{"compound": "SnZr3P", "space_group": "No. 63", "method": "r²SCAN", "minimum Zr–P interatomic distance [Å]": 2.50, "minimum Zr–Sn interatomic distance [Å]": 2.95}
{"compound": "Np2CoNaO8", "space_group": "No. 65", "method": "r²SCAN", "minimum Co–O interatomic distance [Å]": 1.87, "minimum Np–O interatomic distance [Å]": 1.89, "minimum Na–O interatomic distance [Å]": 2.13}